DFT results

HSE06+D3(BJ) run on ordered HfS1.2Se0.8 in C2/m, I_Se defect (site 1 of 2), 1 in 12 (remark: doubtful: it includes the strain energy of another functional's geometry) finished: energy of substitution = 0.53 eV
PBEsol run on C15 Al2Sc in Fd-3m, Ge_Al defect, 1 in 16 finished: energy of substitution = -0.18 eV
PET-MAD-S 1.6 (machine-learned potential) run on CMoNbRu in P-6m2, Zr_Nb defect, 1 in 8 finished: energy of substitution = -0.21 eV
LDA run on Cl6CrNa3 in P-31c, Br_Cl defect, 1 in 24 (remark: doubtful: it includes the strain energy of another functional's geometry) finished: energy of substitution = 0.36 eV
PBEsol run on Fe2MgO4 in P2/m, Mn_Fe defect, 1 in 8 finished: energy of substitution = -0.36 eV
SOGGA run on AsSb3Sn2Zn2 in C2, Se_Sb defect (site 1 of 2), 1 in 12 (remark: doubtful: it includes the strain energy of another functional's geometry) finished: energy of substitution = -0.29 eV
HSE06 run on NaCl-type CdSe, Sn_Se defect, 1 in 16 (remark: doubtful: it includes the strain energy of another functional's geometry) finished: energy of substitution = 3.51 eV
WC run on Cd2Mg2SeTe3 in R3m, In_Cd defect (next to 4 Te), 1 in 8 (remark: doubtful: it includes the strain energy of another functional's geometry) finished: energy of substitution = 0.71 eV
LAK run on Cd4HgS3Se2 in Cm, Zn substituting for Cd (next to 4 Se), 1 in 12 (remark: doubtful: it includes the strain energy of another functional's geometry) finished: energy of substitution = -0.18 eV
PBEsol run on AgAs2Rb5 in R-3m, Se_As defect, 1 in 8 (remark: doubtful) finished: energy of substitution = -0.68 eV
OFR2 run on half-Heusler GePtTi, Ta_Ti defect, 1 in 8 finished: energy of substitution = 1.88 eV
r²SCAN+SOC run on Pt5AgSi in P4/mmm, Al substituting for Si, 1 in 4 finished: energy of substitution = 0.25 eV